crystal  space group  case  theory  median free path (heat carriers) [nm]  median speed (heat carriers) [km/s]  median lifetime (heat carriers) [ps]
α-Na2PtO3  C2/c  for T = 600 K  DFT-r2SCAN  17  2.9  5.3
Sc6IrO12  R-3  at 300 K  DFT-r2SCAN  47  3.9  11
Hg3AsS4Cl  P63mc  for T = 300 K  r²SCAN+rVV10  20  1.3  10
YSiTe3  P-31m  for T = 300 K  r²SCAN+rVV10  55  1.7  25
Cu4TiS4  I-42m  for T = 300 K  DFT-r2SCAN  73  2.6  19
ordered CdSe0.25S0.75  R3m  for T = 300 K  r²SCAN+rVV10  86  1.8  40
ZnBeO2  I-42d  at 300 K  DFT-r2SCAN  150  4.1  34
ordered GeTe0.5Se0.5  Pmc21  for T = 300 K  r²SCAN+rVV10  6.3  1.6  3.6
Cs2NaGaF6  R-3m  for T = 300 K  DFT-r2SCAN  17  1.9  8.4
Cd3BeO4  Pmn21  for T = 600 K  DFT-r2SCAN  13  1.9  6.1
dilithium peroxide  P-6m2  for T = 300 K  DFT-r2SCAN  4.2  6.6  0.70
germanium disulphide  P42/nmc  for T = 600 K  r²SCAN+rVV10  25  3.8  6.0
Sc5Ge4  Pnma  for T = 300 K  DFT-r2SCAN  21  2.8  6.5
MnRhTiSe4  Cm  at 600 K  DFT-r2SCAN  5.2  2.1  2.2
PbBi4Te7  P-3m1  for T = 300 K  r²SCAN+rVV10  20  1.1  17
TaSe3  P21/m  at 600 K  r²SCAN+rVV10  30  2.1  14
ordered Hf0.25Zr0.75O2  P1  for T = 600 K  DFT-r2SCAN  18  3.4  4.4
MnCr2Se6  C2/m  at 300 K  r²SCAN+rVV10  43  2.0  20
BiMn(BO3)2  P-1  for T = 300 K  r²SCAN+U  14  2.6  5.9
Y3ONS2  C2/m  for T = 300 K  DFT-r2SCAN  55  3.1  17
ZnFe(PO4)2  P21/m  for T = 300 K  r²SCAN+U  23  3.1  6.5
CaNb2O3(PO4)2  C2/c  for T = 300 K  DFT-r2SCAN  14  3.2  4.2
CoRu7  P-6m2  for T = 300 K  DFT-r2SCAN  25  2.3  13
Na3Mg2UTe6  C2/m  for T = 300 K  r²SCAN+rVV10  14  1.5  9.5
PbAl2O4  Ama2  at 600 K  DFT-r2SCAN  0.89  2.1  0.40
Sr2Ni(SeO3)3  P-1  for T = 300 K  r²SCAN+U  16  2.2  6.0
Ba2MnTaO6  I4/mmm  for T = 600 K  r²SCAN+U  11  3.0  4.2
Ba2Si  Fm-3m  at 300 K  DFT-r2SCAN  44  1.9  22
Ba2HfTiO6  P4mm  for T = 300 K  DFT-r2SCAN  20  2.9  7.7
ZnInAsTe  R3m  for T = 300 K  r²SCAN+rVV10  200  2.0  100
erbium ruthenate pyrochlore  -  for T = 600 K  DFT-r2SCAN  17  2.9  6.0
SrMn3(P2O7)2  P21/c  for T = 600 K  r²SCAN+U  9.4  3.0  2.8